{"compound": "TeO3", "space_group": "C2/m, no. 12", "system": "isolated sheet, 1 layer", "method": "optB88-vdW", "electron affinity [eV]": 6.54}
{"compound": "Sn7Ge9", "space_group": "P1, no. 1", "system": "neutral tin antisite on the germanium site (Sn_Ge) (site 8 of 9), 32-atom cell, Sn-rich", "method": "LDA", "remark": "doubtful: it includes the strain energy of another functional's geometry", "formation energy [eV]": -0.13}
{"compound": "GdVO4", "space_group": "I41/amd", "method": "PBEsol+SOC", "largest spin moment on one atom [μB]": 6.743, "largest orbital moment on one atom, in size [μB]": 0.013}
{"compound": "CSiO4", "space_group": "P21, no. 4", "system": "neutral oxygen vacancy (V_O) (site 3 of 4), 24-atom cell, from the pure elements", "method": "PBEsol+D3", "remark": "doubtful: it includes the strain energy of another functional's geometry", "formation energy [eV]": 4.99}
{"compound": "orthorhombic ZnCu2SiSe4", "system": "tellurium on the copper site (Te_Cu), 1 in 8", "experiment": "undoped ZnCu2SiSe4 (wurtz-stannite, Pmn21): band gap = 2.2 eV (indirect, E parallel to c, extrapolated to 0 K)", "method": "PBEsol", "calculated widest gap near the Fermi level [eV]": 0.512, "calculated gap between filled and empty levels [eV]": 0.000}
{"compound": "PdSe2", "space_group": "Pa-3", "system": "(010) surface, 12.0 Å film", "method": "PET-OMat-S (machine-learned potential)", "surface energy [J/m²]": 0.20}
{"compound": "Cu2Ba3Rb2Sb2S10", "space_group": "P-1, no. 2", "system": "arsenic on the sulfur site (As_S) (next to 1 Sb), 1 in 20", "method": "r2SCAN", "calculated gap between filled and empty levels [eV]": 0.259}
{"compound": "2H-BaNiO3", "space_group": "P63/mmc", "system": "(11-20) surface, 5.6 Å film", "method": "vdW-DF2", "remark": "doubtful: it includes the strain energy of another functional's geometry", "surface energy [J/m²]": 1.06}
{"compound": "Mg3Pd4In2", "space_group": "P-3m1", "system": "Ga substituting for In, 1 in 8", "method": "r2SCAN", "density of states within about 0.4 eV of the Fermi level [states/eV per atom]": 0.353}
{"compound": "α-TeO2", "space_group": "P41212", "system": "Ru substituting for Te, 1 in 8", "method": "r2SCAN", "calculated gap between filled and empty levels [eV]": 0.605}
{"compound": "(11-20)-oriented CuRbCs4Sb2 surface", "space_group": "R-3m, no. 166", "system": "12.7 Å film", "method": "r2SCAN+rVV10", "surface energy [J/m²]": 0.29}
{"compound": "GaO", "space_group": "Imm2", "system": "(110) surface, 11.5 Å film", "method": "r2SCAN+rVV10", "remark": "doubtful: it includes the strain energy of another functional's geometry", "surface energy [J/m²]": 2.22}
{"compound": "Mg8ScPt6", "space_group": "R-3", "system": "(0001) surface, 10.8 Å film", "method": "optB88-vdW", "remark": "doubtful: it includes the strain energy of another functional's geometry", "surface energy [J/m²]": 0.99}
{"compound": "Zr6Sn2Ge", "space_group": "P-62m", "method": "PBEsol", "density of states within about 0.4 eV of the Fermi level [states/eV per atom]": 0.658}
{"compound": "sillimanite (Al2SiO5)", "system": "manganese on the aluminum site (Mn_Al) (6-fold site), 1 in 8", "method": "r2SCAN+rVV10", "substitution energy [eV]": 3.40}
{"compound": "cubic perovskite BaNbO3", "space_group": "Pm-3m", "system": "Ta substituting for Nb, 1 in 8", "method": "PBEsol+DMFT", "largest lasting moment of a d shell in the paramagnet [μB]": 0.240, "largest instantaneous moment of a d shell [μB]": 1.511}
{"compound": "(110)-oriented MgCa4 surface", "space_group": "P-421c, no. 114", "system": "5.0 Å film", "method": "HSE06", "remark": "doubtful: it includes the strain energy of another functional's geometry", "surface energy [J/m²]": 0.44}
{"compound": "NiAl", "space_group": "I41/amd", "system": "Ga substituting for Al, 1 in 18", "method": "MS-B86bl", "density of states within about 0.4 eV of the Fermi level [states/eV per atom]": 0.268}
{"compound": "RhPt5", "space_group": "Cmmm", "method": "PET-MAD-S 1.6 (machine-learned potential)", "formation energy [eV per atom]": -0.03}
{"compound": "SrIn6Ga2", "space_group": "P4/mmm", "system": "neutral In-on-Sr antisite, 36-atom cell", "method": "r2SCAN", "mean outward shift of the defect site's first shell of neighbours [Å]": -0.014, "largest shift of a host atom [Å]": 0.243}
{"compound": "(101)-oriented Pt3Mg5 surface", "space_group": "I4/mcm, no. 140", "system": "11.7 Å film", "method": "r2SCAN", "mean distance to the nearest neighbour [Å]": 2.645, "distance between the film's outermost nuclei [Å]": 10.96, "shortest distance between two atoms [Å]": 2.557}
{"compound": "MnAl2", "space_group": "Fddd", "system": "neutral Mn vacancy, 24-atom cell, Al-rich", "method": "PET-OMat-S (machine-learned potential)", "formation energy [eV]": 0.97}
{"compound": "Cu2PdHf2", "space_group": "P4/mbm, no. 127", "method": "vdW-DF-C09", "density of states within about 0.2 eV of the Fermi level [states/eV per atom]": 0.782}
{"compound": "(101)-oriented Au3Mg5 surface", "space_group": "I4/mcm, no. 140", "system": "11.9 Å film", "method": "LDA", "density of states within about 0.2 eV of the Fermi level [states/eV per atom]": 0.357}
{"compound": "(001)-oriented Bi3Sr2 surface", "space_group": "Pnna, no. 52", "system": "6.6 Å film", "method": "PBEsol", "calculated band gap [eV]": 0.00}
{"compound": "VMoWSe6", "space_group": "Cm, no. 8", "method": "HSE06+D3(BJ)", "largest spin moment on one atom [μB]": 1.230}
{"compound": "Bi2PdCa6", "system": "(10-10) thin film, about 7 Å thick (on the ordered crystal's own axes), with Mg for the outermost Ca", "method": "r2SCAN", "calculated band gap [eV]": 0.00}
{"compound": "Ag2Au9Mn", "space_group": "P4/mmm, no. 123", "method": "PBEsol", "remark": "not the ground state", "lattice constant a [Å]": 4.079, "lattice constant c [Å]": 12.06}
{"compound": "ZnPt3Ba2Si4", "space_group": "C222, no. 21", "system": "lanthanum on the barium site (La_Ba), 1 in 6", "method": "r2SCAN", "lattice constant a [Å]": 6.201, "lattice constant b [Å]": 6.201, "lattice constant c [Å]": 10.14, "mean distance from the doped site to its 18 nearest neighbours [Å]": 3.360, "change in volume per atom [%]": -1.276}
{"compound": "SnCdO3", "space_group": "R3c, no. 161", "method": "r2SCAN", "hole mass (harmonic mean over directions) [m_e]": 2.173, "shear modulus (Hill average) [GPa]": 79.53, "Young's modulus (Hill average) [GPa]": 207.2, "elastic constant C11 [GPa]": 320.3, "elastic constant C12 [GPa]": 152.4, "elastic constant C13 [GPa]": 115.8}
{"compound": "(010)-oriented Ge4S2SeTe surface", "space_group": "P21/m, no. 11", "system": "7.8 Å film", "method": "r2SCAN", "remark": "doubtful: it includes the strain energy of another functional's geometry", "surface energy [J/m²]": 0.08}
{"compound": "W4Mo5", "space_group": "I4/mmm", "system": "(110) surface, 6.7 Å film", "method": "r2SCAN", "surface energy [J/m²]": 3.28}